DFT results

SiMe3(OMe) adsorbed on α-cristobalite SiO2(101) with 4.9 single silanols per nm², coverage 0.61 per nm², intact by r²SCAN+rVV10 -> deformation energy of the surface 0.17 eV, deformation energy of the adsorbate 0.03 eV, interaction energy of the deformed adsorbate and surface -1.04 eV, nonlocal dispersion term of the adsorption energy -0.32 eV